Computed values

rhombohedral AlBiO3 by DFT-LDA → calculated widest DOS gap near the Fermi level EF 2.815 eV, calculated electronic gap between occupied and empty levels 2.815 eV
Ge2IrMgSr in I-4m2, tetragonal by r²SCAN → DOS within ~0.4 eV of EF 0.526 states/eV per atom
BrCaHS in P6_3mc, hexagonal, (11-20) face, film thickness 8.7 Å by r2SCAN+SOC (remark: doubtful: it includes the strain energy of another functional's geometry) → surface energy 0.33 J m⁻²
CoLa in R-3m, rhombohedral, Au replacing Co, 1 out of 14 by DFT-LDA (remark: doubtful: it includes the strain energy of another functional's geometry) → ΔE_sub -0.42 eV